Simulation summary

When an In atom (bonded to 5 O; to 6 O without the defect; 2.72 Å from the defect) at interstitial H (charge -1; as a hydroxyl; nearest metals Zn at 2.3 Å, Zn at 2.6 Å, Zn at 2.6 Å, In at 2.7 Å and Zn at 2.9 Å) in amorphous InGaZnO₄ quenched at 3 K/ps is calculated with r²SCAN (remark: such values missed their lab check, which had only other elements; a learned potential made the glass; metals trap two of the electrons, and in HSE06 such forms are almost never as stable as charge +1; includes a lasting rearrangement of the glass; the sign means little, as η is near 1), the ¹¹⁵In quadrupolar coupling constant C_Q is 152 MHz and the EFG tensor asymmetry is 0.91.

When the reaction O-H* + GaMe3 → O-GaMe2* + CH4 (first ligand exchange) on α-cristobalite SiO₂(101) surface with a single-silanol density of 4.9 nm⁻² (1.63 nm² simulation cell) is calculated with RPBE//r²SCAN+rVV10 (remark: r2SCAN+rVV10 missed its lab check on barriers), the barrier height referenced to the adsorbed state is 0.72 eV, the ΔE_TS with reactants at infinite separation as reference is 0.80 eV, the E_a,rev (from adsorbed products) is 1.64 eV and the overall reaction barrier, maximum energy rise from any state to a subsequent state, including product desorption is 0.80 eV.